First-principles data

Calculations on TiCo5 (P-62m) with mBEEF (remark: doubtful) yield a volume of 11.4 Å³ per atom.